Computed values

Pb substituting for Zr in Hf2ZrTiN4 [P4/mmm] (1 in 4) was studied in DFT (PBEsol), where its ΔE_sub equals 8.06 eV.